compound, case, functional, remark, result
α-cristobalite SiO2(101) with 4.9 single silanols per nm², "reaction O-Cu(hfac)* + H2O → O-Cu(OH)* + Hhfac (co-reactant's ligand exchange; following O-H* + Cu(hfac)2 → O-Cu(hfac)* + Hhfac; the grafted Cu is bonded to one O of the surface), 1.63 nm² cell", transition-state theory on ωB97M-V//r²SCAN+rVV10, r2SCAN+rVV10 missed its lab check on barriers; a higher saddle may lie on the way; the products lie above the transition state, "log10 r (r in s⁻¹ per free site), from the gas phase at 1 Torr and 200 °C -2.8; log10 r (r in s⁻¹ per free site), from the gas phase at 1 Torr and 300 °C -2.0; log10 r (r in s⁻¹ per free site), from the gas phase at 1 Torr and 400 °C -1.4; log10 of the rate constant in s⁻¹ from the adsorbed state at 100 °C -5.5; log10 of the rate constant in s⁻¹ from the adsorbed state at 200 °C -1.6; log10 of the rate constant in s⁻¹ from the adsorbed state at 300 °C 1.0"
Ge(100)-(2×1):F with one F per dimer atom, "etch step (*Ge)2GeF2 + H2O(g) → (*Ge)GeF2(OH) + *GeH (H2O breaking the Ge-Ge back bond; once the site has reacted with 1 F2), 1.28 nm² supercell", transition-state theory on r²SCAN+rVV10, this method missed its lab check on barriers, log₁₀ of the barrier-crossing rate (s⁻¹ per free site) from the gas phase at 250 °C and 1 Torr -4.2; log₁₀ of the barrier-crossing rate (s⁻¹ per free site) from the gas phase at 600 °C and 1 Torr -1.6; log10 of the rate constant in s⁻¹ for reaction from the adsorbed state at 25 °C -10.4; log10 of the rate constant in s⁻¹ for reaction from the adsorbed state at 250 °C -0.6; log10 of the rate constant in s⁻¹ for reaction from the adsorbed state at 600 °C 4.6
Si(100)-(2×1):F with one F per dimer atom, "etch step (*Si)2(*SiF)Si• + SF4(g) → (*Si)2(*SiF)SiF + SF3(g) (the dangling bond taking F from SF4), 1.18 nm² supercell", transition-state theory on rev-vdW-DF2//r²SCAN+rVV10, r2SCAN+rVV10 missed its lab check on barriers; semilocal DFT tends to lower or remove radicals' barriers, log₁₀ of the barrier-crossing rate (s⁻¹ per free site) from the gas phase at 25 °C and 1 Torr 4.3; log₁₀ of the barrier-crossing rate (s⁻¹ per free site) from the gas phase at 250 °C and 1 Torr 3.4; log₁₀ of the barrier-crossing rate (s⁻¹ per free site) from the gas phase at 600 °C and 1 Torr 3.2; log10 of the rate constant in s⁻¹ for reaction from the adsorbed state at 25 °C 9.7; log10 of the rate constant in s⁻¹ for reaction from the adsorbed state at 250 °C 11.4; log10 of the rate constant in s⁻¹ for reaction from the adsorbed state at 600 °C 12.3